Computed values

* Ga-doped wurtzite ZnO with Ga on 4.17% of cation sites and charge-compensating vacancies on 2.08% of cation sites, stress-free, one quasi-random Zn45Ga2O48 cell, uniform polarization reversal through the layered hexagonal structure: r²SCAN c-axis spontaneous polarization, half the polarization change on switching 84.4 μC/cm2